DFT-PBE gives a neutral Cu vacancy (site 2 of 2) in CaLaCu4Ge4 [C2/m] (30-atom cell) a mean radial displacement of the defect's first coordination shell (positive outward) of -0.087 Å and a greatest distance moved by any host atom of 0.103 Å.
r2SCAN+D3(BJ) predicts that a neutral Ga vacancy (site 2 of 4) in Ga4Te3Se [P3m1] (32-atom cell) has a mean radial displacement of the defect's first coordination shell (positive outward) of -0.515 Å and a greatest distance moved by any host atom of 1.211 Å.